{"compound": "gaseous ZnC7H17N3, the monomer of Zn3(C5H12N3)3(Et)3 (C5H12N3 has SMILES CN(C)C(=[N-])N(C)C)", "system": "from the crystal with space group P-1, 2 formula units per primitive cell", "method": "rev-vdW-DF2", "net dipole moment [D]": 2.00}
{"compound": "gaseous RuH(iPr-amd)(CO)2", "system": "name: dicarbonyl(N,N'-diisopropylacetamidinato)hydridoruthenium", "method": "ωB97M-V without VV10//ωB97X-D3(BJ)", "magnitude of the dipole moment [D]": 3.85}
{"compound": "gaseous Cu4(O2CCF3)4", "system": "from the crystal with space group P21/c, 4 formula units per primitive cell, an ordered model of a disordered crystal", "method": "rev-vdW-DF2", "net dipole moment [D]": 0.05, "average Cu–O bond length [Å]": 1.860, "mean bridged Cu-Cu distance [Å]": 2.670}
{"compound": "gaseous Fe(C5H4Br)(C5H5) (C5H4Br has SMILES Brc1ccc[cH-]1)", "system": "from the crystal with space group P21/c, 8 formula units per primitive cell", "method": "rev-vdW-DF2", "net dipole moment [D]": 1.89, "average Fe–C bond length [Å]": 2.031}